When the initial uptake of RuO4 after the inhibitor pyridine (100 Pa; a full layer wherever it stays) on bare Cu(111) versus methylated amorphous SiO2 (a model of SiOCH), with 2.8 Si-CH3 and 1.4 OH per nm² (precursor at 10 Pa) is calculated with transition-state theory on rev-vdW-DF2//r²SCAN+rVV10 (no better than guessing on published processes) (remark: this method missed its lab check on sticking probabilities; first steps on ideal surfaces, not a film's selectivity; one patch of a glass that a learned potential made; the slab may have a lower form; this approach missed its lab check on selectivity; uptake on Cu(111) is rough; uptake on SiOCH may be too low), the log10 of the uptake rate ratio of Cu(111) to SiOCH at 150 °C is 13.8, the log10 of the uptake rate ratio of Cu(111) to SiOCH at 250 °C is 11.9 and the log10 of the uptake rate ratio of Cu(111) to SiOCH at 350 °C is 10.6.